Relaxed structures from a DFT study of a Ge dangling bond (backed by two Ge and one O) near the interface of HfO2 on Ge(001)

They can include metastable forms and reference structures, such as a clean host or a free molecule. Learned potentials proposed many of the starting structures, and made any amorphous part.

A reaction's end (FGe88H5Hf37O86), relaxed in r2SCAN:
217
Lattice="11.3521 0 0 0 11.3521 0 -0.0988 -0.4446 27.7928" pbc="T T T"
H 1.711 7.399 0.137
Ge 0.432 2.464 0.448
Ge 8.138 5.49 0.515
Ge 5.872 7.963 0.501
Ge 10.931 8.965 0.525
Ge 2.71 0.042 0.605
Ge 3.357 4.96 0.619
Ge 8.623 0.131 0.672
Ge 5.163 3.209 0.694
H 1.394 7.048 0.721
Ge 9.784 7.017 1.648
Ge 7.046 9.838 1.723
Ge 1.496 4.107 1.938
Ge 4.201 6.893 1.921
Ge 4.213 1.375 1.97
Ge 10.082 1.475 2.024
Ge 1.318 9.958 1.986
Ge 6.95 4.106 2.086
Ge 11.296 5.622 3.142
Ge 8.474 8.451 3.229
Ge 5.652 11.226 3.243
Ge 2.77 8.415 3.262
Ge 8.52 2.777 3.389
Ge 11.332 -0.032 3.491
Ge 2.788 2.699 3.461
Ge 5.636 5.626 3.466
Ge 7.082 1.275 4.709
Ge 9.922 4.266 4.733
Ge 1.353 6.986 4.666
Ge 4.215 9.85 4.703
Ge 9.868 9.827 4.75
Ge 4.218 4.155 4.812
Ge 7.083 7.083 4.77
Ge 1.403 1.349 4.909
Ge 5.68 2.722 6.147
Ge 2.772 5.597 6.139
Ge 11.318 8.405 6.123
Ge 11.312 2.823 6.208
Ge 8.503 5.663 6.176
Ge 5.638 8.472 6.173
Ge 2.848 11.249 6.219
Ge 8.469 11.251 6.168
Ge 7.078 4.181 7.55
Ge 4.283 1.339 7.616
Ge 9.877 1.351 7.572
Ge 1.401 4.224 7.624
Ge 4.194 7.019 7.55
Ge 9.925 7.044 7.622
Ge 1.382 9.812 7.563
Ge 7.069 9.87 7.616
Ge 5.686 -0.071 9.049
Ge 11.316 -0.094 8.954
Ge 2.848 2.784 9.001
Ge 8.493 2.795 8.995
Ge -0.018 5.628 9.041
Ge 5.624 5.592 8.951
Ge 2.78 8.406 8.997
Ge 8.518 8.484 9.036
Ge 1.389 1.33 10.33
Ge 7.056 7.018 10.343
Ge 7.115 1.377 10.44
Ge 9.942 4.175 10.431
Ge 4.213 9.827 10.372
Ge 4.239 4.218 10.459
Ge 1.359 7.055 10.492
Ge 9.948 9.901 10.501
Ge 2.783 -0.087 11.73
Ge 0.021 2.701 11.808
Ge 5.681 2.77 11.846
Ge 8.506 5.658 11.759
Ge 5.622 8.398 11.764
Ge 8.592 0.05 11.908
Ge 2.734 5.587 11.88
Ge 0 8.493 11.993
Ge 4.137 1.352 13.133
Ge 7.05 9.931 13.074
Ge 7.268 4.1 13.185
Ge 4.18 6.998 13.237
Ge 1.315 4.149 13.292
Ge 9.888 7.003 13.332
Ge 1.478 9.975 13.368
Ge 10.072 1.38 13.451
Ge 5.867 5.665 14.318
Ge 5.505 -0.146 14.431
Ge 10.825 5.122 14.54
Ge 8.193 8.363 14.52
Ge 2.669 2.593 14.636
Ge 9.139 3.317 14.643
Ge 3.193 8.771 14.619
O 6.754 7.247 14.715
Ge 0.332 0.177 14.973
O 4.415 10.01 15.248
H 6.301 0.564 15.54
O 1.582 1.413 15.598
O 3.833 3.159 15.76
O 5.821 5.264 16.042
H 11.28 5.404 15.96
O 2.591 8.504 16.216
O 8.07 8.809 16.237
O 3.002 5.73 16.27
O 8.786 3.027 16.361
O 10.916 10.911 16.41
O 8.458 5.944 16.676
Hf 6.597 7.138 16.872
O 0.003 7.979 17.066
O 4.928 8.017 17.258
O 4.287 0.619 17.359
Hf 4.052 4.459 17.371
Hf 1.863 6.943 17.413
O 8.107 0.56 17.488
O 5.835 3.04 17.468
Hf 7.537 4.199 17.504
O 2.096 10.622 17.546
Hf 4.065 9.803 17.554
Hf 2.39 1.241 17.887
O 2.298 3.296 17.892
O 0.296 5.683 17.885
O 6.131 10.311 17.916
Hf 6.192 1.117 17.95
Hf 0.266 9.766 18.079
Hf 8.172 9.892 18.085
Hf 9.852 6.793 18.189
O 5.902 5.621 18.38
Hf 9.724 1.62 18.514
O 7.642 7.738 18.518
O 0.477 1.234 18.66
O 2.864 5.639 18.798
O 10.51 3.551 18.898
O 1.921 8.333 18.905
O 9.856 8.718 18.907
O 8.058 2.752 19.009
O 8.384 5.272 18.989
O 9.834 10.989 18.961
Hf 1.017 4.247 19.147
O 4.028 9.891 19.592
O 5.75 0.907 19.86
O 2.849 1.08 19.863
O 4.248 3.698 19.855
Hf 6.844 6.458 19.942
O 7.668 10.147 20.046
O 0.699 10.262 20.044
O 10.277 6.266 20.102
Hf 9.184 4.056 20.471
O 5.973 8.155 20.538
O 10.075 1.681 20.667
O 1.253 2.913 20.748
Hf 5.74 10.234 20.705
Hf 0.891 0.889 20.792
Hf 3.45 5.411 20.776
Hf 2.428 9.11 20.752
Hf 4.441 2.056 20.907
O 1.336 5.435 20.889
Hf 9.485 10.177 20.921
O 7.909 5.444 21.344
O 3.362 7.341 21.299
O 5.408 5.76 21.447
O 10.534 4.396 21.932
Hf 10.966 6.65 21.93
O 9.414 8.414 21.86
O 8.148 3.041 22.066
O 0.847 8.333 22.093
O 4.132 9.528 22.087
O 1.965 10.861 22.086
O 10.811 -0.215 22.229
O 8.299 0.044 22.261
O 5.419 0.3 22.283
Hf 5.143 7.72 22.397
O 3.23 1.74 22.497
O 5.38 3.122 22.485
Hf 1.063 3.941 22.523
O 3.107 4.385 22.489
Hf 9.555 1.69 22.712
Hf 6.794 4.495 22.729
O 6.716 9.212 22.732
O 0.302 2.029 23.174
Hf 3.626 -0.137 23.359
O 6.773 6.652 23.384
Hf 0.585 9.861 23.422
O 0.838 5.803 23.481
O 9.598 6.421 23.455
Hf 8.358 8.127 23.676
Hf 6.812 -0.223 23.808
Hf 3.878 3.183 23.955
O 4.641 7.493 24.336
O 10.241 9.092 24.335
O 2.387 9.821 24.368
O 8.96 0.807 24.545
O 9.543 3.239 24.453
O 1.834 3.65 24.548
O 6.515 1.635 24.739
O 7.378 4.447 24.698
O 4.995 10.414 24.66
O 4.87 4.718 24.786
O 3.028 1.362 24.917
O 0.146 -0.082 25.029
O 7.891 9.76 24.968
Hf 1.061 1.749 25.107
Hf 9.373 5.28 25.085
Hf 6.067 6.276 25.305
Hf 1.495 5.663 25.411
O 8.121 6.896 25.499
Hf 8.095 2.422 25.593
Hf 3.689 8.84 25.59
Hf 9.642 10.567 25.588
O 2.365 7.369 25.794
O 11.033 5.599 26.113
O 11.242 2.465 26.613
O 5.289 7.824 26.645
F 0.12 8.377 26.712
O 2.644 4.685 26.815
O 8.573 4.064 26.947
O 8.4 0.65 26.974
H 5.558 2.362 27.082
O 3.416 9.902 27.292
O 1.529 0.799 27.587
O 6.65 6.015 27.625
O 9.714 9.85 27.646

A reaction's end (FGe88H5Hf37O86), relaxed in r2SCAN:
217
Lattice="11.3521 0 0 0 11.3521 0 -0.0988 -0.4446 27.7928" pbc="T T T"
H 1.358 7.176 0.418
Ge 0.422 2.449 0.462
Ge 8.149 5.514 0.526
Ge 5.885 7.999 0.519
Ge 2.696 0.022 0.623
Ge 8.489 0.359 0.556
Ge 5.118 3.253 0.702
Ge 3.337 5.038 0.698
Ge 0.252 8.209 0.704
Ge 7.083 9.918 1.678
Ge 9.789 6.969 1.756
Ge 1.473 4.11 1.949
Ge 4.211 1.377 1.962
Ge 10.04 1.468 2.007
Ge 4.222 6.944 1.972
Ge 1.352 9.909 2.032
Ge 6.951 4.107 2.067
Ge 11.276 5.571 3.22
Ge 8.477 8.499 3.208
Ge 5.662 11.228 3.242
Ge 2.824 8.45 3.346
Ge 11.306 -0.051 3.447
Ge 8.531 2.795 3.397
Ge 2.787 2.701 3.455
Ge 5.662 5.634 3.471
Ge 7.09 1.283 4.705
Ge 1.371 6.977 4.682
Ge 4.23 4.155 4.807
Ge 9.919 4.239 4.797
Ge 7.109 7.101 4.762
Ge 9.877 9.825 4.755
Ge 4.262 9.87 4.757
Ge 1.391 1.326 4.878
Ge 5.688 2.723 6.148
Ge 11.328 8.399 6.128
Ge 2.847 -0.095 6.223
Ge 8.476 -0.1 6.168
Ge 11.321 2.788 6.226
Ge 2.788 5.589 6.15
Ge 8.508 5.675 6.193
Ge 5.672 8.469 6.197
Ge 4.286 1.343 7.619
Ge 9.883 1.335 7.591
Ge 1.413 4.208 7.626
Ge 7.082 4.183 7.555
Ge 4.209 7.014 7.558
Ge 9.936 7.047 7.635
Ge 1.389 9.811 7.568
Ge 7.094 9.869 7.632
Ge -0.031 -0.108 8.969
Ge 5.693 -0.073 9.047
Ge 2.858 2.78 9.013
Ge 8.499 2.794 9
Ge -0.008 5.617 9.04
Ge 5.631 5.587 8.964
Ge 2.789 8.402 8.999
Ge 8.534 8.481 9.056
Ge 1.397 1.324 10.336
Ge 7.119 1.373 10.443
Ge 9.95 4.172 10.435
Ge 7.065 7.01 10.354
Ge 4.224 9.824 10.373
Ge 4.248 4.212 10.472
Ge 1.367 7.045 10.491
Ge 9.959 9.892 10.519
Ge 2.795 -0.093 11.733
Ge 0.027 2.695 11.811
Ge 8.516 5.65 11.773
Ge 5.629 8.392 11.768
Ge 8.594 0.044 11.911
Ge 5.692 2.763 11.857
Ge 2.74 5.581 11.884
Ge 0.009 8.477 12
Ge 4.146 1.345 13.142
Ge 7.055 9.923 13.081
Ge 7.284 4.085 13.202
Ge 4.188 6.989 13.238
Ge 1.322 4.144 13.295
Ge 9.895 6.996 13.347
Ge 10.074 1.373 13.448
Ge 1.491 9.959 13.361
Ge 5.874 5.653 14.318
Ge 5.504 -0.163 14.439
Ge 10.834 5.111 14.546
Ge 8.195 8.359 14.533
Ge 2.669 2.582 14.64
Ge 3.196 8.754 14.623
Ge 9.155 3.3 14.665
O 6.761 7.233 14.724
Ge 0.33 0.157 14.948
O 4.416 9.992 15.26
H 6.301 0.532 15.56
O 1.576 1.394 15.592
O 3.801 3.107 15.819
O 5.814 5.248 16.045
H 11.288 5.395 15.964
O 2.58 8.493 16.221
O 2.993 5.711 16.278
O 8.044 8.807 16.254
O 8.814 3.004 16.394
O 10.914 10.885 16.381
O 8.455 5.928 16.685
Hf 6.591 7.122 16.871
O -0.027 7.966 17.065
O 4.276 0.578 17.341
O 4.93 8.014 17.251
Hf 4.04 4.446 17.391
Hf 1.845 6.926 17.406
O 8.068 0.536 17.479
O 5.835 3.027 17.476
Hf 7.538 4.184 17.508
Hf 4.032 9.783 17.559
O 2.073 10.612 17.561
Hf 2.376 1.243 17.842
Hf 6.169 1.099 17.934
O 2.267 3.297 17.914
O 0.28 5.672 17.89
Hf 0.239 9.756 18.057
Hf 8.152 9.872 18.113
O 6.108 10.278 18.058
Hf 9.84 6.78 18.201
O 5.897 5.608 18.382
Hf 9.704 1.612 18.498
O 7.644 7.72 18.525
O 0.468 1.212 18.646
O 2.848 5.647 18.803
O 10.508 3.524 18.913
O 1.902 8.329 18.89
O 9.855 8.698 18.946
O 9.827 10.971 18.893
O 8.06 2.737 19.023
O 8.379 5.253 18.995
Hf 1 4.251 19.165
O 3.991 9.885 19.589
O 5.748 0.924 19.848
O 2.841 1.085 19.823
O 4.235 3.705 19.813
Hf 6.838 6.441 19.941
O 10.283 6.219 20.109
O 0.598 10.226 20.063
O 7.722 10.152 20.096
Hf 9.187 4.038 20.481
O 5.959 8.139 20.519
Hf 5.751 10.213 20.646
O 10.087 1.622 20.684
Hf 2.42 9.08 20.732
Hf 0.882 0.88 20.753
O 1.251 2.895 20.757
Hf 3.448 5.401 20.778
Hf 4.428 2.062 20.863
O 1.343 5.42 20.905
Hf 9.581 10.155 20.887
O 7.913 5.44 21.346
O 3.366 7.333 21.283
O 5.408 5.751 21.442
O 9.443 8.4 21.847
O 10.551 4.356 21.935
Hf 10.97 6.621 21.934
O 1.992 10.844 22.03
O 8.164 3.029 22.073
O 0.873 8.295 22.071
O 4.141 9.515 22.068
O 5.444 0.27 22.25
O 10.837 -0.225 22.266
O 8.352 0.049 22.319
O 5.386 3.121 22.433
Hf 5.139 7.721 22.396
O 3.235 1.726 22.465
Hf 1.081 3.906 22.536
O 3.119 4.355 22.487
Hf 6.796 4.485 22.716
O 6.708 9.193 22.711
Hf 9.568 1.695 22.782
O 0.306 2.041 23.238
Hf 3.648 -0.135 23.29
O 9.586 6.363 23.437
O 6.738 6.652 23.387
Hf 0.636 9.834 23.386
O 0.855 5.771 23.477
Hf 8.362 8.077 23.642
Hf 6.88 -0.219 23.758
Hf 3.928 3.141 23.945
O 4.557 7.45 24.343
O 10.352 8.965 24.304
O 2.444 9.825 24.332
O 9.492 3.226 24.471
O 6.442 1.644 24.625
O 1.886 3.633 24.594
O 8.918 0.799 24.689
O 7.332 4.459 24.694
O 5.019 10.397 24.661
O 4.848 4.697 24.799
O 3.079 1.337 24.889
O 7.933 9.717 24.886
O 0.215 -0.116 24.983
Hf 1.104 1.701 25.145
Hf 9.356 5.237 25.099
Hf 6.057 6.258 25.315
Hf 1.504 5.586 25.391
O 8.109 6.879 25.467
Hf 3.85 8.981 25.544
Hf 9.722 10.455 25.502
Hf 7.956 2.436 25.619
O 2.16 7.54 25.723
H 1.384 8.038 26.039
O 11.075 5.579 26.079
O -0.049 2.484 26.613
O 5.258 7.814 26.648
O 8.58 4.17 26.904
O 2.702 4.941 26.881
F -0.057 8.466 26.862
H 5.424 2.483 27.047
O 3.373 9.907 27.25
O 7.858 1.202 27.258
O 9.529 10.277 27.433
O 1.531 0.787 27.59
O 6.666 6.059 27.637

A reaction's end (FGe88H5Hf37O86), relaxed in r2SCAN:
217
Lattice="11.3521 0 0 0 11.3521 0 -0.0988 -0.4446 27.7928" pbc="T T T"
H 1.716 7.344 0.128
Ge 0.332 2.425 0.452
Ge 8.123 5.477 0.523
Ge 5.862 7.94 0.489
Ge 2.656 0.043 0.6
Ge 3.312 4.914 0.595
Ge 10.983 8.871 0.558
Ge 8.679 0.001 0.733
Ge 5.136 3.18 0.657
H 1.396 7.02 0.727
Ge 9.788 6.972 1.666
Ge 7.032 9.79 1.739
Ge 4.195 1.354 1.947
Ge 1.453 4.072 1.919
Ge 4.183 6.857 1.889
Ge 1.325 9.93 2.005
Ge 10.067 1.42 2.076
Ge 6.924 4.069 2.061
Ge 11.292 5.592 3.152
Ge 8.476 8.418 3.235
Ge 5.641 11.212 3.23
Ge 2.783 8.39 3.257
Ge 2.767 2.671 3.439
Ge 8.497 2.756 3.386
Ge 5.623 5.6 3.441
Ge -0.008 11.283 3.52
Ge 7.068 1.259 4.704
Ge 9.915 4.24 4.728
Ge 1.355 6.971 4.658
Ge 4.221 9.83 4.698
Ge 4.203 4.135 4.788
Ge 7.077 7.05 4.757
Ge 9.863 9.802 4.755
Ge 1.412 1.327 4.915
Ge 5.671 2.715 6.133
Ge 2.779 5.587 6.125
Ge 11.324 8.389 6.12
Ge 11.316 2.808 6.199
Ge 8.505 5.645 6.169
Ge 5.65 8.458 6.16
Ge 2.862 11.233 6.219
Ge 8.472 11.245 6.156
Ge 7.077 4.171 7.538
Ge 4.202 7.011 7.536
Ge 4.292 1.332 7.611
Ge 9.884 1.343 7.563
Ge 1.408 4.216 7.606
Ge 9.93 7.032 7.612
Ge 1.39 9.801 7.556
Ge 7.083 9.862 7.598
Ge -0.023 -0.098 8.943
Ge 5.636 5.596 8.939
Ge 5.711 -0.075 9.029
Ge 2.858 2.788 8.986
Ge 8.505 2.796 8.979
Ge 0.003 5.627 9.025
Ge 2.798 8.404 8.986
Ge 8.532 8.486 9.022
Ge 1.408 1.33 10.312
Ge 7.066 7.031 10.329
Ge 4.244 9.829 10.349
Ge 7.135 1.376 10.421
Ge 4.248 4.228 10.443
Ge 9.959 4.184 10.408
Ge 1.38 7.054 10.479
Ge 9.963 9.901 10.489
Ge 2.833 -0.073 11.697
Ge 8.537 5.688 11.73
Ge 0.039 2.71 11.778
Ge 5.699 2.78 11.81
Ge 5.638 8.407 11.764
Ge 8.611 0.054 11.894
Ge 2.759 5.603 11.881
Ge 0.031 8.503 11.974
Ge 4.171 1.372 13.115
Ge 7.288 4.12 13.122
Ge 7.061 9.95 13.071
Ge 1.334 4.152 13.266
Ge 4.2 7.018 13.259
Ge 9.918 7.025 13.322
Ge 1.541 9.981 13.315
Ge 10.1 1.39 13.419
Ge 5.912 5.677 14.294
Ge 5.525 -0.117 14.437
Ge 10.838 5.121 14.506
Ge 8.227 8.397 14.513
Ge 2.701 2.612 14.616
Ge 9.136 3.33 14.576
O 6.803 7.257 14.699
Ge 3.219 8.802 14.651
Ge 0.419 0.199 14.879
O 4.406 10.076 15.268
H 6.31 0.58 15.56
O 1.635 1.425 15.569
O 3.854 3.214 15.734
H -0.058 5.388 15.927
O 5.888 5.263 16.021
O 2.59 8.535 16.241
O 8.078 8.859 16.234
O 8.707 3.061 16.272
O 3.052 5.783 16.263
O 11.042 10.822 16.266
O 8.505 5.981 16.658
Hf 6.637 7.157 16.848
O -0.002 7.951 17.033
O 5.021 8.133 17.182
O 4.344 0.653 17.445
Hf 4.066 4.486 17.359
Hf 1.878 6.942 17.41
O 8.093 0.582 17.52
O 5.807 3.087 17.503
Hf 7.523 4.215 17.451
Hf 4.107 9.865 17.613
O 2.142 10.657 17.585
O 2.334 3.316 17.902
O 0.313 5.662 17.863
Hf 2.417 1.267 17.963
Hf 0.32 9.757 17.966
Hf 6.242 1.203 18.073
Hf 8.156 9.902 18.1
O 6.169 10.363 18.146
Hf 9.88 6.746 18.17
O 5.869 5.685 18.348
O 7.677 7.773 18.51
Hf 9.734 1.588 18.582
O 0.492 1.275 18.663
O 9.933 10.888 18.684
O 2.872 5.643 18.803
O 10.484 3.533 18.895
O 8.339 5.292 18.946
O 1.952 8.359 18.875
O 8.026 2.756 18.966
O 9.982 8.614 19.019
Hf 1.004 4.232 19.147
O 4.071 9.913 19.632
O 2.845 1.073 19.925
Hf 6.824 6.493 19.923
O 5.812 0.956 19.98
O 4.244 3.683 19.956
O 0.623 10.268 20.017
O 10.274 6.127 20.079
O 7.894 10.209 20.14
Hf 9.153 4.12 20.439
O 6.014 8.205 20.535
O 10.036 1.518 20.64
O 1.208 2.9 20.741
Hf 2.459 9.12 20.731
Hf 9.826 9.906 20.697
Hf 3.432 5.401 20.795
Hf 5.867 10.271 20.752
Hf 0.874 0.893 20.866
O 1.327 5.401 20.882
Hf 4.437 2.045 21.022
O 7.9 5.511 21.316
O 3.356 7.358 21.267
O 5.393 5.78 21.428
O 9.403 8.31 21.823
O 10.503 4.365 21.924
Hf 10.918 6.601 21.928
O 8.115 3.102 21.992
O 0.791 8.297 21.977
O 4.139 9.551 22.076
O 1.922 10.829 22.077
O 10.724 10.983 22.221
O 5.325 0.334 22.357
Hf 5.123 7.757 22.384
O 8.071 0.298 22.531
O 3.141 1.76 22.534
Hf 1.012 3.912 22.521
O 3.055 4.423 22.547
O 5.337 3.131 22.631
Hf 9.433 1.665 22.696
Hf 6.79 4.522 22.708
O 6.693 9.272 22.728
O 0.29 1.92 23.07
O 6.738 6.719 23.34
Hf 3.552 -0.152 23.383
O 9.546 6.402 23.447
Hf 0.568 9.757 23.396
O 0.791 5.799 23.472
Hf 8.338 8.147 23.654
Hf 6.7 -0.216 23.917
Hf 3.768 3.233 24.022
O 4.599 7.49 24.31
O 10.257 8.988 24.328
O 2.406 9.645 24.255
O 9.512 3.33 24.417
O 1.683 3.606 24.552
O 7.298 4.614 24.645
O 9.504 0.864 24.682
O 4.893 10.439 24.731
O 2.89 1.334 24.927
O 6.869 1.555 24.947
O 4.742 4.731 24.916
O 7.965 9.845 24.941
Hf 0.908 1.66 25.049
O 0.336 -0.297 25.07
Hf 9.283 5.321 25.09
Hf 6.033 6.283 25.27
Hf 1.417 5.622 25.418
O 8.077 6.993 25.478
Hf 3.629 8.782 25.607
Hf 9.763 10.465 25.626
Hf 8.476 2.264 25.778
O 2.352 7.284 25.853
O 10.965 5.608 26.125
O 11.002 2.295 26.609
O 5.273 7.829 26.641
F 0.148 8.356 26.723
O 2.506 4.572 26.821
O 8.571 4.072 26.942
O 8.539 0.508 27.031
H 5.533 2.323 27.055
O 3.306 9.896 27.259
O 1.459 0.803 27.609
O 6.663 6.018 27.614
O 9.749 9.73 27.705

A reaction's end (FGe88H3Hf37O86), relaxed in r2SCAN:
215
Lattice="11.3521 0 0 0 11.3521 0 -0.0988 -0.4446 27.7928" pbc="T T T"
Ge 0.41 2.489 0.477
Ge 8.165 5.51 0.511
Ge 5.88 7.968 0.494
Ge 2.718 0.064 0.58
Ge 10.973 8.943 0.564
Ge 8.674 0.09 0.659
Ge 5.139 3.252 0.68
Ge 3.33 5.025 0.682
Ge 9.808 7.014 1.664
Ge 7.066 9.832 1.717
Ge 4.224 1.39 1.953
Ge 10.089 1.453 2.039
Ge 1.49 4.111 1.971
Ge 4.225 6.922 1.955
Ge 1.341 9.977 1.991
Ge 6.952 4.121 2.063
Ge 11.305 5.629 3.164
Ge 8.487 8.447 3.235
Ge 5.668 11.237 3.227
Ge 2.78 8.432 3.272
Ge 8.516 2.779 3.372
Ge -0.003 -0.036 3.508
Ge 2.798 2.692 3.467
Ge 5.652 5.626 3.476
Ge 7.091 1.278 4.704
Ge 9.923 4.258 4.73
Ge 1.365 6.994 4.674
Ge 4.233 9.861 4.7
Ge 4.229 4.153 4.815
Ge 7.097 7.08 4.776
Ge 9.877 9.822 4.756
Ge 1.414 1.347 4.919
Ge 5.687 2.716 6.149
Ge 2.784 5.597 6.141
Ge 11.324 8.401 6.132
Ge 11.313 2.818 6.207
Ge 8.509 5.653 6.179
Ge 5.646 8.47 6.168
Ge 2.857 11.243 6.223
Ge 8.477 11.252 6.166
Ge 4.288 1.331 7.615
Ge 9.885 1.345 7.579
Ge 1.408 4.215 7.616
Ge 7.087 4.172 7.554
Ge 4.202 7.02 7.555
Ge 9.932 7.031 7.622
Ge 1.39 9.806 7.569
Ge 7.076 9.865 7.607
Ge -0.03 -0.105 8.961
Ge 5.685 -0.087 9.04
Ge 2.848 2.772 8.996
Ge 8.5 2.787 9.004
Ge -0.009 5.611 9.034
Ge 5.628 5.582 8.95
Ge 2.784 8.4 9.008
Ge 8.52 8.474 9.026
Ge 1.4 1.317 10.338
Ge 7.061 7.009 10.337
Ge 7.107 1.357 10.427
Ge 9.96 4.165 10.436
Ge 4.219 9.824 10.383
Ge 4.234 4.206 10.452
Ge 1.359 7.032 10.489
Ge 9.946 9.88 10.494
Ge 8.525 5.662 11.75
Ge 2.795 -0.089 11.752
Ge 0.03 2.678 11.82
Ge 5.676 2.755 11.83
Ge 5.621 8.375 11.761
Ge 8.573 0.024 11.886
Ge 2.735 5.568 11.883
Ge -0.005 8.462 11.982
Ge 7.281 4.083 13.135
Ge 7.045 9.903 13.067
Ge 4.153 1.358 13.168
Ge 4.188 6.969 13.239
Ge 1.319 4.138 13.313
Ge 1.48 9.924 13.343
Ge 10.045 1.339 13.421
Ge 9.89 6.99 13.354
Ge 5.889 5.625 14.298
Ge 5.504 -0.183 14.435
Ge 8.181 8.35 14.534
Ge 9.119 3.282 14.606
Ge 10.808 5.089 14.551
Ge 3.183 8.729 14.629
Ge 2.619 2.54 14.681
O 6.756 7.209 14.693
Ge 0.267 0.079 14.907
O 4.383 9.993 15.233
O 1.479 1.339 15.526
H 6.318 0.48 15.56
O 5.838 5.18 16.01
H 11.257 5.338 15.979
O 3.544 2.844 16.11
O 2.579 8.451 16.226
O 7.984 8.797 16.241
O 8.708 2.989 16.309
O 10.879 10.788 16.334
O 2.994 5.625 16.35
O 8.453 5.912 16.656
Hf 6.564 7.096 16.849
O 0.004 7.902 17.01
O 4.944 8.047 17.188
O 4.314 0.528 17.331
Hf 1.822 6.894 17.425
O 8.073 0.479 17.471
O 5.768 3.01 17.495
Hf 7.481 4.16 17.459
Hf 3.972 4.39 17.541
O 2.07 10.636 17.53
Hf 4.01 9.795 17.564
Hf 2.414 1.298 17.719
O 0.247 5.632 17.906
Hf 6.2 1.087 17.954
Hf 0.239 9.7 18.037
O 2.183 3.322 18.095
Hf 8.16 9.805 18.141
Hf 9.814 6.703 18.183
O 6.095 10.263 18.178
O 5.825 5.603 18.354
Hf 9.722 1.535 18.49
O 7.596 7.687 18.51
O 0.486 1.191 18.568
O 9.845 8.605 18.824
O 9.849 10.883 18.833
O 10.445 3.461 18.95
O 2.791 5.666 18.887
O 1.862 8.32 18.893
O 8.017 2.685 18.961
O 8.313 5.229 18.956
Hf 0.887 4.262 19.283
O 3.948 9.877 19.578
O 2.872 1.111 19.748
O 5.745 0.955 19.852
O 4.235 3.745 19.852
Hf 6.775 6.418 19.921
O 0.578 10.204 20.057
O 7.742 10.174 20.113
O 10.228 6.126 20.161
Hf 9.052 3.992 20.456
O 5.964 8.15 20.492
O 10.061 1.371 20.589
Hf 5.744 10.232 20.579
Hf 0.98 0.849 20.657
O 1.248 2.868 20.814
Hf 3.397 5.422 20.841
Hf 2.414 9.093 20.754
Hf 4.422 2.074 20.885
Hf 9.574 10.385 20.944
O 1.239 5.44 21.006
O 7.844 5.408 21.319
O 3.343 7.347 21.328
O 5.363 5.769 21.456
O 10.448 3.902 21.9
Hf 10.98 6.745 21.919
O 9.535 8.563 21.869
O 8.054 2.992 22.048
O 4.176 9.539 22.041
O 2.02 10.837 21.986
O 0.897 8.322 22.139
O 5.434 0.319 22.212
O 10.912 -0.127 22.343
O 8.373 0.126 22.339
Hf 5.176 7.75 22.379
O 3.218 1.747 22.474
O 5.338 3.143 22.478
O 3.038 4.391 22.53
Hf 1.012 3.885 22.617
Hf 9.67 1.824 22.73
O 6.757 9.224 22.693
Hf 6.773 4.486 22.759
Hf 3.656 -0.123 23.293
O 9.539 6.445 23.334
O 6.795 6.679 23.344
O 0.358 2.044 23.385
Hf 0.606 9.889 23.449
O 0.614 5.702 23.521
Hf 8.386 8.208 23.617
Hf 6.819 -0.182 23.729
Hf 3.87 3.206 23.966
O 4.704 7.545 24.321
O 2.436 9.888 24.319
O 9.562 3.382 24.413
O 10.302 9.091 24.384
O 9.243 0.953 24.6
O 5.017 10.44 24.612
O 6.683 1.642 24.715
O 1.876 3.691 24.658
O 7.402 4.524 24.72
O 4.904 4.74 24.751
O 3.115 1.4 24.919
O 7.954 9.872 24.896
Hf 9.396 5.376 25.033
O 0.271 -0.133 25.132
Hf 1.14 1.72 25.229
Hf 6.109 6.317 25.276
Hf 1.449 5.704 25.437
O 8.14 6.992 25.451
O 2.344 7.423 25.544
Hf 3.705 8.871 25.539
Hf 8.226 2.456 25.602
Hf 9.702 10.62 25.587
O 10.99 5.693 26.163
O 11.2 2.477 26.646
O 5.255 7.819 26.652
F 0.312 8.281 26.84
O 2.579 4.914 26.926
O 8.462 0.625 26.975
O 8.616 4.092 26.953
H 5.516 2.416 27.06
O 3.392 9.926 27.248
O 1.57 0.882 27.584
O 6.697 6.056 27.611
O 9.78 9.812 27.633
